HSE06 hybrid DFT gives CuInSe<sub>2</sub> in P3m1, No. 156 (remark: doubtful: it includes the strain energy of another functional's geometry) a formation enthalpy of -0.5 eV/atom. Experimentally, CuInSe2 (I-42d) has a formation enthalpy of -200 kJ/mol, or -0.52 eV/atom. DFT-LDA gives YAsO<sub>4</sub> in I4<sub>1</sub>/a, No. 88 (using the ScAsO<sub>4</sub> cell parameters) a calculated VBM–CBM gap of 4.8 eV. HSE06 hybrid DFT predicts that CaTi<sub>2</sub>O<sub>5</sub> in C2, No. 5 (remark: doubtful: the cell isn't fully relaxed) has an average volume per atom of 12 Å^3/atom. r2SCAN meta-GGA predicts that Ca<sub>5</sub>MgSSe<sub>5</sub> in Cm, No. 8 has a formation enthalpy of -2.2 eV/atom. SCAN+rVV10 gives zinc-blende CdS ([001]–[110] shear strain: +2.25%) an energy relative to the unstrained structure of 1.251 meV/atom and a stress in shear of 0.695 GPa. MACE-MPA-0 (machine-learned potential) gives RuAl2 in Fddd (-0.75% uniaxial strain along [010]) an average volume per atom of 14 Å^3/atom. Stillinger-Weber (force field) predicts that Cd6Se5S in P31m has a formation energy referenced to the P63mc phases of CdS and CdSe of 1.847 meV/atom. MACE-MPA-0 (machine-learned potential) predicts that Cd<sub>2</sub>Sc<sub>2</sub>O<sub>5</sub> in R3m, No. 160 has a formation enthalpy of -2.5 eV/atom.